First-principles data

We ran optB88-vdW on the (10-10) surface plane of Hf2ZrC3 (#164) (5.7 Å thick) (remark: doubtful: it includes the strain energy of another functional's geometry) and found that its surface energy is 4.02 J m⁻².
We ran r2SCAN meta-GGA on the (10-10) surface plane of NbReSi (#189) (11.9 Å thick) (remark: doubtful: it includes the strain energy of another functional's geometry) and found that its surface energy is 2.71 J m⁻².
When the (110) surface of half-Heusler ScPdSb (F-43m) (6.7 Å film) is calculated with SevenNet-0 (machine-learned potential), the surface energy is 0.98 J m⁻².
We ran PET-MAD-S 1.6 (machine-learned potential) on the (11-20) surface plane of Hg2SeTe (#156) (6.9 Å thick) and found that its surface energy is 0.17 J m⁻².
We ran r2SCAN meta-GGA on the (11-20) surface plane of Mg3STe2 (#156) (10.9 Å thick) (remark: doubtful: it includes the strain energy of another functional's geometry) and found that its surface energy is 0.35 J m⁻².
We ran DFT (PBE) on the (001) surface of CsGaS2-mC16 (C2/c) (5.5 Å film) and found that its surface energy is 0.33 J m⁻².
We ran revTPSS on the (010) surface of Al3As2Sb (Imm2) (12.4 Å film) (remark: doubtful: it includes the strain energy of another functional's geometry) and found that its surface energy is 0.75 J m⁻².
We ran DFT (PBEsol) on the (11-20) surface plane of Ga4P2AsSb (#160) (4.0 Å thick) and found that its surface energy is 0.52 J m⁻².
When the (10-10) surface plane of MnNiS2 (#166) (3.8 Å thick) is calculated with DFT-LDA, the surface energy is 0.21 J m⁻².
When the (11-20) surface plane of ScVC2 (#166) (6.1 Å thick) is calculated with WC (remark: doubtful: it includes the strain energy of another functional's geometry), the surface energy is 2.67 J m⁻².
We ran DFT (PBE) on the (11-20) surface plane of zinc germanium dinitride (#160) (4.8 Å thick) and found that its surface energy is 1.22 J m⁻².
When the (111) surface plane of antifluorite dimagnesium stannide (11.8 Å thick) is calculated with r2SCAN meta-GGA, the surface energy is 0.51 J m⁻².
When the (100) surface plane of PtPdGe2 (#31) (3.7 Å thick) is calculated with r2SCAN meta-GGA, the surface energy is 0.89 J m⁻².
When the (10-10) surface plane of CoFe (#166) (4.3 Å thick) is calculated with DFT (PBE) (remark: doubtful: it includes the strain energy of another functional's geometry), the surface energy is 2.73 J m⁻².
When the (001) surface plane of WMo2 (#69) (20.2 Å thick) is calculated with WC (remark: doubtful: it includes the strain energy of another functional's geometry), the surface energy is 3.20 J m⁻².
We ran DFT (PBE) on the (11-20) surface plane of NbGeCSi (#156) (7.3 Å thick) and found that its surface energy is 0.99 J m⁻².
When the (11-20) surface of Hg2AsI (R3m) (4.5 Å film) is calculated with DFT (PBEsol), the surface energy is 0.08 J m⁻².
When the (110) surface plane of CuZr2 (#12) (6.0 Å thick) is calculated with PET-OMat-S (machine-learned potential), the surface energy is 1.60 J m⁻².
When the (010) surface plane of TiVSi4 (#38) (3.5 Å thick) is calculated with PET-OMat-S (machine-learned potential), the surface energy is 1.95 J m⁻².
When the (0001) surface plane of β-trisilicon tetranitride (#176) (5.9 Å thick) is calculated with PET-OMat-S+D3(BJ) (machine-learned potential), the surface energy is 3.00 J m⁻². In the lab, Si3N4 (phase not stated) shows a mean surface energy of 1.8 J/m² (powder, clean, not oxidised).
When the (11-20) surface plane of Li2SbNbO6 (#148) (10.3 Å thick) is calculated with MACE-MPA-0+D3(BJ) (machine-learned potential), the surface energy is 1.36 J m⁻².
When the (001) surface of rock-salt NbC (Fm-3m) (9.0 Å film) is calculated with r2SCAN meta-GGA (remark: doubtful: it includes the strain energy of another functional's geometry), the surface energy is 1.44 J m⁻². In the lab, NbC (Fm-3m) shows a mean surface energy of 2.35 J/m².
When the (001) surface plane of Pb3S2Se (#71) (12.7 Å thick) is calculated with PET-OMAD-S (machine-learned potential), the surface energy is 0.41 J m⁻².
When the (11-20) surface plane of In5PAsSb3 (#160) (6.7 Å thick) is calculated with MACE-MPA-0 (machine-learned potential), the surface energy is 0.40 J m⁻².
When the (100) surface plane of Ag2GeS3 (#36) (17.5 Å thick) is calculated with LAK (remark: doubtful: it includes the strain energy of another functional's geometry), the surface energy is 0.26 J m⁻².
When the (10-10) surface plane of AlCu (#166) (5.6 Å thick) is calculated with DFT (PBEsol), the surface energy is 1.24 J m⁻².
When the (110) surface plane of B2 LiPd (10.4 Å thick) is calculated with revPBE, the surface energy is 0.85 J m⁻².
We ran PBE+D3 on the (11-20) surface of Al4P3As (R3m) (9.8 Å film) (remark: doubtful: it includes the strain energy of another functional's geometry) and found that its surface energy is 1.04 J m⁻².
When the (0001) surface plane of α-quartz germanium oxide (7.6 Å thick) is calculated with DFT (PBEsol), the surface energy is 0.81 J m⁻².
We ran DFT (PBE) on the (11-20) surface plane of K4ZnP2 (#166) (11.3 Å thick) and found that its surface energy is 0.29 J m⁻².
We ran DFT (PBE) on the (010) surface of TaNb (Cmmm) (9.3 Å film) (remark: doubtful: it includes the strain energy of another functional's geometry) and found that its surface energy is 2.18 J m⁻².
When the (100) surface plane of ε-Cu3Sn (#59) (6.4 Å thick) is calculated with DFT (PBEsol), the surface energy is 1.10 J m⁻².